| crystal | symmetry | system | method | remark | result |
|---|---|---|---|---|---|
| SnFe2SrO6 | P4/mmm, no. 123 | at 1.5 GPa | r2SCAN meta-GGA | - | net magnetic moment μ 0.7 μB per atom |
| In3Se2S | - | sheet, +0.5% biaxial strain in its plane | PBEsol+D3(BJ) | doubtful | VBM depth below vacuum 6.0 eV |